Calculations on In4NAs3 (P3m1) with TM yield a calculated bandgap energy of 0.00 eV.
Calculations on TiCoSi (P-62m) (+2.4% uniaxial strain along [11-20]) with DFT (r2SCAN) yield a mean atomic volume of 12.8 Å3/atom.
With DFT (LDA), we obtain for ordered Si0.375Ge0.625 (#25) (remark: doubtful: it includes the strain energy of another functional's geometry) a ΔH_f of 0.01 eV per atom.
With hybrid DFT (HSE06), we obtain for Ta2NbC2 (C2/c) an electronic DOS in a window of about ±0.2 eV centered on the Fermi energy of 0.289 states/eV per atom.